triclinic Sr3LaTa2Fe2O12 in P1 (magnetic ordering: ferromagnetic) was studied in HSE06 hybrid DFT, where its density of states within about 0.4 eV of the Fermi level equals 0.112 states/eV per atom, its spin polarisation near the Fermi level equals -100 % and its largest spin moment on one atom equals 3.978 μB.
tetragonal LuAg2O4 in I41/a (using the LuCu2O4 cell parameters) was studied in N12 (remark: doubtful: the cells may be in different spin or electronic states, so their differences needn't come from the stated change), where its density of states within about 0.4 eV of the Fermi level equals 0.498 states/eV per atom.
Within HISS, rhombohedral CrSnS2 in R-3m (parallel spin alignment) is found to have a density of states within about 0.4 eV of the Fermi level of 0.133 states/eV per atom, a spin polarisation near the Fermi level of 16.83 % and a largest spin moment on one atom of 2.770 μB.
Within DFT (PBEsol), monoclinic Sc6Co3AsP2 in C2 (at p = 7.5 GPa) is found to have a density of states within about 0.4 eV of the Fermi level of 0.668 states/eV per atom.
Within MS2, trigonal MnNiTe2O8 in P-3m1 (using the MnNiSe2O8 cell parameters) (remark: doubtful: the run may have ended in a false, metastable or unconverged electronic or spin state) is found to have a density of states within about 0.4 eV of the Fermi level of 0.632 states/eV per atom, a spin polarisation near the Fermi level of -1.38 % and a largest spin moment on one atom of 2.507 μB.
Within optB86b-vdW, orthorhombic Mg4La4BiAs3O2 in Amm2 is found to have a density of states within about 0.4 eV of the Fermi level of 0.479 states/eV per atom.
Within r²SCAN+D3(BJ), triclinic C4N5S3 in P-1 (ε_[010] = +2%, uniaxial) is found to have a density of states within about 0.4 eV of the Fermi level of 0.182 states/eV per atom.
Within LAK, D88 pentatitanium trisilicide is found to have a density of states within about 0.4 eV of the Fermi level of 0.651 states/eV per atom.
monoclinic Mo2WVSe5Te3 in Pm (at p = 4.5 GPa) was studied in mBEEF (remark: doubtful: the average over energy may be far from the value at the Fermi level itself, and can even change the other way), where its density of states within about 0.4 eV of the Fermi level equals 0.371 states/eV per atom.
IrCoNi2Si8 in R-3m (at 6 GPa) was studied in BEEF-vdW, where its density of states within about 0.4 eV of the Fermi level equals 0.209 states/eV per atom.
Within r²SCAN+rVV10+SOC, monoclinic La4FeCuCo2Ge8 in Cm (at p = 2.5 GPa) is found to have a density of states within about 0.4 eV of the Fermi level of 0.501 states/eV per atom.
RaCrS2 in P4/nmm (spins ferromagnetic) was studied in DFT (PBEsol), where its density of states within about 0.4 eV of the Fermi level equals 0.232 states/eV per atom, its spin polarisation near the Fermi level equals 63.03 % and its largest spin moment on one atom equals 3.270 μB.